* Al2O3 (amorphous, initially bare) after HCl adsorption to a surface coverage of 14.4 per square nanometer, cell area 1.11 nm²: r2SCAN+rVV10 (remark: a rebuilt layer, which a real surface needn't reach; from a provisional projection; one patch of a glass that a learned potential made) mean Cl-Al ICOHP (added Cl bonded to 1 Al) -6.33 eV, mean Cl-Al bond order ICOBI (added Cl bonded to 1 Al) 0.74